{"compound": "interstitial H in amorphous In-Ga-Zn oxide (In:Ga:Zn = 2:1:1)", "system": "Fermi level at the conduction band minimum, against ½H2", "method": "HSE06", "remark": "a learned potential made the glass; the activation energy is too high, to judge by measurements", "standard deviation among samples of the sum E_f(most stable site) + long-range E_m, charge +1 [eV]": 0.08}
{"compound": "H interstitial in amorphous In-Ga-Zn-O (In:Ga:Zn = 1:4:1)", "system": "E_F − E_CBM = 0, Δμ = 0 with respect to ½H₂", "method": "DD-PBE0", "remark": "a learned potential made the glass; the activation energy is too high, to judge by measurements", "standard deviation among samples of the sum E_f(most stable site) + long-range E_m, charge +1 [eV]": 0.15}
{"compound": "an O vacancy in amorphous InGaZnO4 of low density (5.53 g/cm³)", "system": "Fermi level at the conduction band minimum, against ½O2", "method": "HSE06", "remark": "a learned potential made the glass; not checked against measurements", "standard deviation among samples of the sum E_f(most stable site) + long-range E_m, charge +2 [eV]": 0.15}
{"compound": "vacant O site in amorphous In–Ga oxide (In:Ga = 2:1)", "system": "E_F − E_CBM = 0, Δμ = 0 with respect to ½O₂", "method": "HISS", "remark": "a learned potential made the glass; not checked against measurements", "standard deviation among samples of the sum E_f(most stable site) + long-range E_m, charge +2 [eV]": 0.35}
{"compound": "an O vacancy in amorphous In-Ga-Zn oxide (In:Ga:Zn = 4:1:1)", "system": "Fermi level at the conduction band minimum, against ½O2", "method": "DD-PBE0", "remark": "a learned potential made the glass; not checked against measurements", "standard deviation among samples of the sum E_f(most stable site) + long-range E_m, charge +2 [eV]": 0.32}
{"compound": "an O vacancy in amorphous In-Ga-Zn oxide (In:Ga:Zn = 4:2:3)", "system": "Fermi level at the conduction band minimum, against ½O2", "method": "r²SCAN", "remark": "a learned potential made the glass; not checked against measurements", "standard deviation among samples of the sum E_f(most stable site) + long-range E_m, charge +2 [eV]": 0.19}
{"compound": "oxygen vacancy in amorphous indium–gallium–zinc oxide (In:Ga:Zn atomic ratio 5:1:3)", "system": "E_F − E_CBM = 0, Δμ = 0 with respect to ½O₂", "method": "HISS", "remark": "a learned potential made the glass; not checked against measurements", "standard deviation among samples of the sum E_f(most stable site) + long-range E_m, charge +2 [eV]": 0.32}
{"compound": "H interstitial in amorphous In-Ga-Zn-O (In:Ga:Zn = 2:2:1)", "system": "E_F − E_CBM = 0, Δμ = 0 with respect to ½H₂", "method": "HSE06", "remark": "a learned potential made the glass; the activation energy is too high, to judge by measurements", "standard deviation among samples of the sum E_f(most stable site) + long-range E_m, charge +1 [eV]": 0.10}
{"compound": "interstitial H in amorphous In-Zn oxide (In:Zn = 5:1)", "system": "Fermi level at the conduction band minimum, against ½H2", "method": "DD-PBE0", "remark": "a learned potential made the glass; the activation energy is too high, to judge by measurements", "standard deviation among samples of the sum E_f(most stable site) + long-range E_m, charge +1 [eV]": 0.11}
{"compound": "interstitial H in amorphous In-Ga-Zn oxide (In:Ga:Zn = 3:1:1)", "system": "Fermi level at the conduction band minimum, against ½H2", "method": "r²SCAN", "remark": "a learned potential made the glass; the activation energy is too high, to judge by measurements", "standard deviation among samples of the sum E_f(most stable site) + long-range E_m, charge +1 [eV]": 0.10}
{"compound": "interstitial H in amorphous In2O3", "system": "Fermi level at the conduction band minimum, against ½H2", "method": "HSE06", "remark": "a learned potential made the glass; the activation energy is too high, to judge by measurements", "standard deviation among samples of the sum E_f(most stable site) + long-range E_m, charge +1 [eV]": 0.09}